Simulation summary

Within HSE06 on r2SCAN+rVV10 geometries, wurtzite GaN with Li on 12.5% of the cation sites and Si on 25% of the cation sites (stress-free, one quasi-random Ga30Si12Li6N48 cell, lowest unconstrained path found for polarization reversal in 48 formula units) is found to have a theoretical bandgap energy (at the transition state) of 2.4 eV.
wurtzite ZnO doped with 25% Cd on the cation sites ((0001) thin film under -3% biaxial strain, one quasirandom Zn₃₆Cd₁₂O₄₈ supercell) was studied in r2SCAN+rVV10 (remark: the same calculation in HSE06 missed its lab check), where its theoretical bandgap energy (counting any defect levels) equals 0.7 eV.
antipolar orthorhombic (Pbca) Hf0.5Zr0.5O2 with Ti on 12.5% of the cation sites (clamped to the polar phase's (111) plane at +2% biaxial strain, in its own lowest orientation, one quasi-random Hf14Zr14Ti4O64 cell) was studied in r2SCAN+rVV10 (remark: not checked against measurements), where its theoretical bandgap energy (counting any defect levels) equals 3.2 eV.
rock salt AlN with Be on 12.5% of the cation sites and Ge on 12.5% of the cation sites (stress-free, one quasi-random Al36Be6Ge6N48 cell) was studied in DFT-LDA (remark: the same calculation in HSE06 missed its lab check), where its theoretical bandgap energy (counting any defect levels) equals 2.7 eV.
a perovskite cell of 8 BaTiO₃ units with co-substitution of 1 Ba by La and 1 Ti by Al (stress-free R3m structure, one SQS configuration) was studied in DD-PBE0 on r2SCAN+rVV10 geometries (remark: not checked against measurements), where its theoretical bandgap energy equals 3.6 eV.
rock salt GaN with Be on 8.33% of the cation sites and Ti on 8.33% of the cation sites (stress-free, one quasi-random Ga40Be4Ti4N48 cell) was studied in r2SCAN+rVV10 (remark: the same calculation in HSE06 missed its lab check), where its theoretical bandgap energy (counting any defect levels) equals 1.8 eV.
Within HSE06 on r2SCAN+rVV10 geometries, wurtzite AlN with Li on 16.7% of the cation sites and P on 16.7% of the cation sites (stress-free, one quasi-random Al32Li8P8N48 cell, uniform polarization reversal through the layered hexagonal structure) is found to have a theoretical bandgap energy (at the transition state) of 1.7 eV.
Within r2SCAN+rVV10, zinc blende Al0.75Sc0.25N with Zn on 2.08% of the cation sites and Hf on 2.08% of the cation sites (stress-free, one quasi-random Al34Sc12HfZnN48 cell) (remark: the same calculation in HSE06 missed its lab check) is found to have a theoretical bandgap energy (counting any defect levels) of 2.8 eV.
ZrO₂ + 6.25 at.% Er (cation basis), orthorhombic Pbca, antipolar, with 1.56% of O sites empty to balance the dopant charge (coherent with the (111) plane of the polar phase at -2% biaxial strain, in its own most stable orientation, one SQS supercell (Zr₃₀Er₂O₆₃)) was studied in r²SCAN (remark: not checked against measurements; 4f levels left out), where its theoretical bandgap energy (counting any defect levels) equals 3.8 eV.
a bilayer of GaSe-type GaInS2 (S-Ga-In-S from the bottom) on SnS2 in AbC BccB stacking (site order bottom to top, uppercase = anion, coherently strained layers) was studied in HSE06 on r2SCAN+rVV10 geometries (remark: not checked against measurements), where its theoretical bandgap energy equals 1.7 eV.
single-layer GaInSe₂Te with the α-In₂Se₃ structure, layer sequence Se–Ga–Te–In–Se from the bottom (polar form = fourfold metal below, reversed form = fourfold metal above, evaluated at the polar form's lattice) was studied in HSE06 on r2SCAN+rVV10 geometries (remark: not checked against measurements), where its theoretical bandgap energy equals 0.8 eV.
polar orthorhombic (Pca21) Hf0.5Zr0.5O2 with Sc on 12.5% of the cation sites and compensating vacancies on 3.12% of the O sites (clamped to the polar phase's (111) plane at -2% biaxial strain, in its own lowest orientation, one quasi-random Hf14Zr14Sc4O62 cell) was studied in DFT-LDA (remark: not checked against measurements; the best-oriented polar phase is strongly distorted), where its theoretical bandgap energy (counting any defect levels) equals 3.7 eV.
Within HSE, tetragonal (P42/nmc) Hf0.5Zr0.5O2 with Sr on 3.12% of the cation sites and Ta on 6.25% of the cation sites (stress-free, one quasi-random Zr15Hf14Ta2SrO64 cell) (remark: not checked against measurements; the tetragonal cell is distorted, and is tetragonal only on average) is found to have a theoretical bandgap energy (counting any defect levels) of 5.4 eV.
sphalerite-type AlN with B and La occupying 4.17% and 4.17% of the cation sublattice, respectively (0 GPa, Al₄₄B₂La₂N₄₈ quasirandom supercell, single configuration) was studied in HSE06 on r2SCAN+rVV10 geometries (remark: this method missed its lab check), where its theoretical bandgap energy (counting any defect levels) equals 3.9 eV.
a bilayer of GaSe-type GaInSe2 (Se-Ga-In-Se from the bottom) in AbbA BccB stacking (anion positions in capital letters, lowest atomic plane first) was studied in HSE06 on r2SCAN+rVV10 geometries (remark: not checked against measurements), where its theoretical bandgap energy equals 1.9 eV.
Within DD-PBE0 on r2SCAN+rVV10 geometries, KNbO₃ crystallized in a perovskite lattice (epitaxial (111) film at 0% misfit strain, monoclinic Cm) (remark: not checked against measurements; functionals give different space groups) is found to have a theoretical bandgap energy of 3.7 eV.